DFT (r2SCAN) gives Al$_{2}$AsGa$_{2}$Sb$_{3}$ (Fmm2) (remark: doubtful: it includes the strain energy of another functional's geometry) an E$_{mix}$ (ref. GaAlSb$_{2}$ and GaAlAs$_{2}$, both P-4m2) of 15.99 meV atom⁻¹.